Computed values

gaseous WCl5(OMe2), name: pentachloro(dimethyl ether)tungsten by PBE0-D3(BJ)//ωB97X-D3(BJ) (remark: not checked against measurements) -> vertical ionization energy 8.12 eV, adiabatic ionization energy (AIE) 7.95 eV, VEA 2.84 eV, AEA 3.07 eV, vertical detachment energy of the anion 3.29 eV
gaseous Hf(NMe2)2(NEtMe), name: bis(dimethylamido)(ethylmethylamido)hafnium by r2SCAN-D4//ωB97X-D3(BJ) (remark: not checked against measurements) -> vertical ionization energy 5.42 eV, adiabatic ionization energy (AIE) 5.20 eV
gaseous SiH3(iBu), name: isobutylsilane by B2GP-PLYP-D3(BJ)//ωB97X-D3(BJ) (remark: not checked against measurements) -> vertical ionization energy 10.51 eV, adiabatic ionization energy (AIE) 9.49 eV
gaseous Se(NMe2), name: (dimethylamido)selenium by r2SCAN-D4//ωB97X-D3(BJ) (remark: not checked against measurements) -> vertical ionization energy 7.76 eV, adiabatic ionization energy (AIE) 7.77 eV, VEA 0.74 eV, AEA 1.33 eV, vertical detachment energy of the anion 1.64 eV
gaseous WOI, name: iodooxotungsten by r2SCAN-D4//ωB97X-D3(BJ) (remark: not checked against measurements) -> vertical ionization energy 8.60 eV, adiabatic ionization energy (AIE) 8.13 eV
gaseous TaH4, name: tantalum tetrahydride by CCSD(T)//ωB97X-D3(BJ) (remark: not checked against measurements) -> vertical ionization energy 7.84 eV, adiabatic ionization energy (AIE) 7.85 eV, VEA 1.11 eV, AEA 1.27 eV, vertical detachment energy of the anion 1.37 eV
gaseous Ta(NtBu)Br2, name: dibromo(tert-butylimido)tantalum by ωB97M-V//ωB97X-D3(BJ) (remark: not checked against measurements) -> vertical ionization energy 8.01 eV, adiabatic ionization energy (AIE) 7.63 eV, VEA 1.48 eV
gaseous Zn(OEt), name: ethoxozinc by PBE0-D3(BJ)//ωB97X-D3(BJ) (remark: not checked against measurements) -> vertical ionization energy 8.30 eV, VEA 1.35 eV, AEA 1.62 eV, vertical detachment energy of the anion 1.81 eV
gaseous GaMe(OAc), name: (acetato)(methyl)gallium by ωB97M-V//ωB97X-D3(BJ) (remark: not checked against measurements) -> vertical ionization energy 7.59 eV, adiabatic ionization energy (AIE) 6.31 eV, VEA 0.87 eV, AEA 1.53 eV, vertical detachment energy of the anion 2.13 eV
gaseous NCl3, name: nitrogen trichloride by CCSD(T)//ωB97X-D3(BJ) -> vertical ionization energy 10.44 eV
gaseous InOI, name: iodooxoindium by B2GP-PLYP-D3(BJ)//ωB97X-D3(BJ) (remark: not checked against measurements) -> vertical ionization energy 9.38 eV, adiabatic IE with rearrangement upon ionization 7.94 eV, AEA 1.74 eV
gaseous AlH3(OMe2), name: (dimethyl ether)trihydridoaluminium by r2SCAN-D4//ωB97X-D3(BJ) (remark: not checked against measurements) -> vertical ionization energy 9.52 eV, adiabatic ionization energy (AIE) 8.48 eV
gaseous AsMe2(iPr), name: isopropyldimethylarsine by PBE0-D3(BJ)//ωB97X-D3(BJ) -> vertical ionization energy 8.28 eV, adiabatic ionization energy (AIE) 7.63 eV
gaseous HfCl4(NCMe), name: (acetonitrile)tetrachlorohafnium by B2GP-PLYP-D3(BJ)//ωB97X-D3(BJ) (remark: not checked against measurements) -> vertical ionization energy 10.74 eV, adiabatic ionization energy (AIE) 9.64 eV, VEA 0.17 eV, AEA 1.18 eV, vertical detachment energy of the anion 2.76 eV
gaseous Hf(CH2Ph)Cl3, name: (benzyl)trichlorohafnium by r2SCAN-D4//ωB97X-D3(BJ) (remark: not checked against measurements) -> vertical ionization energy 8.34 eV, adiabatic IE with rearrangement upon ionization 7.47 eV, VEA 0.72 eV, adiabatic electron affinity (AEA) for forming the rearranged anion 1.13 eV, VDE of the rearranged anion 1.71 eV
gaseous MoClI, name: chloroiodomolybdenum by ωB97M-V//ωB97X-D3(BJ) (remark: not checked against measurements) -> vertical ionization energy 8.59 eV, adiabatic ionization energy (AIE) 8.49 eV, AEA 2.64 eV
gaseous MoCp2Me, name: bis(cyclopentadienyl)(methyl)molybdenum by ωB97M-V//ωB97X-D3(BJ) (remark: not checked against measurements) -> vertical ionization energy 5.95 eV, VEA 0.42 eV, AEA 0.65 eV, vertical detachment energy of the anion 0.80 eV
gaseous SiH3(CH2tBu), name: (neopentyl)silane by CCSD(T)//ωB97X-D3(BJ) (remark: not checked against measurements) -> vertical ionization energy 10.56 eV, adiabatic ionization energy (AIE) 9.55 eV
gaseous Si(CF3)Cl, name: chloro(trifluoromethyl)silicon by PBE0-D3(BJ)//ωB97X-D3(BJ) (remark: not checked against measurements) -> vertical ionization energy 9.82 eV, adiabatic ionization energy (AIE) 9.30 eV, VEA 1.64 eV, vertical detachment energy of the anion 2.07 eV
gaseous BOBr, name: bromooxoboron by PBE0-D3(BJ)//ωB97X-D3(BJ) (remark: not checked against measurements) -> vertical ionization energy 11.94 eV, adiabatic ionization energy (AIE) 11.86 eV, AEA 0.51 eV, vertical detachment energy of the anion 2.30 eV
gaseous ZnEt(OMe), name: ethyl(methoxo)zinc by ωB97M-V//ωB97X-D3(BJ) (remark: not checked against measurements) -> vertical ionization energy 9.39 eV, adiabatic ionization energy (AIE) 8.96 eV
gaseous Se(iPr), name: isopropylselenium by B2GP-PLYP-D3(BJ)//ωB97X-D3(BJ) (remark: not checked against measurements) -> vertical ionization energy 8.55 eV, adiabatic ionization energy (AIE) 8.49 eV, VEA 1.75 eV, AEA 1.81 eV, vertical detachment energy of the anion 1.83 eV
gaseous InClI, name: chloroiodoindium by r2SCAN-D4//ωB97X-D3(BJ) (remark: not checked against measurements) -> vertical ionization energy 8.59 eV, adiabatic ionization energy (AIE) 7.83 eV, AEA 3.18 eV
gaseous Co(OMe)2, name: dimethoxocobalt by PBE0-D3(BJ)//ωB97X-D3(BJ) (remark: not checked against measurements) -> vertical ionization energy 8.51 eV, adiabatic ionization energy (AIE) 8.29 eV, VEA 0.82 eV, AEA 1.16 eV, vertical detachment energy of the anion 1.50 eV
gaseous Ir(EtCp)(CO)2, name: dicarbonyl(ethylcyclopentadienyl)iridium by B2GP-PLYP-D3(BJ)//ωB97X-D3(BJ) (remark: not checked against measurements) -> vertical ionization energy 7.50 eV, adiabatic ionization energy (AIE) 7.33 eV, AEA 0.29 eV, vertical detachment energy of the anion 1.16 eV
gaseous Ti(NMe2), name: (dimethylamido)titanium by r2SCAN-D4//ωB97X-D3(BJ) (remark: not checked against measurements; a ground state's spin is unsure; an electronic state is unsure) -> vertical ionization energy 6.06 eV
gaseous SnMe2(OMe)2, name: dimethoxodimethyltin by ωB97M-V//ωB97X-D3(BJ) (remark: not checked against measurements) -> vertical ionization energy 9.53 eV, adiabatic ionization energy (AIE) 8.70 eV, AEA 0.16 eV, vertical detachment energy of the anion 1.96 eV
gaseous NiI, name: nickel monoiodide by CCSD(T)//ωB97X-D3(BJ) (remark: not checked against measurements; includes a large, rough spin-orbit shift) -> vertical ionization energy 8.66 eV
gaseous AsBr2, name: arsenic dibromide by B2GP-PLYP-D3(BJ)//ωB97X-D3(BJ) (remark: not checked against measurements) -> vertical ionization energy 8.42 eV, adiabatic ionization energy (AIE) 8.35 eV, VEA 1.62 eV
gaseous HfFCl, name: chlorofluorohafnium by r2SCAN-D4//ωB97X-D3(BJ) (remark: not checked against measurements) -> vertical ionization energy 7.92 eV, adiabatic ionization energy (AIE) 7.38 eV, VEA 1.02 eV, AEA 1.09 eV, vertical detachment energy of the anion 1.28 eV
gaseous BH(OMe)2, name: dimethoxyborane by CCSD(T)//ωB97X-D3(BJ) (remark: not checked against measurements) -> vertical ionization energy 10.89 eV, adiabatic ionization energy (AIE) 10.41 eV
gaseous TiF3Cl, name: chlorotrifluorotitanium by B2GP-PLYP-D3(BJ)//ωB97X-D3(BJ) -> vertical ionization energy 12.66 eV